DFT results

Q: What does LDA+U give for CaCoF5 in C2/c (remark: not the ground state)?
A: The maximum local spin moment is 3.193 Bohr magnetons.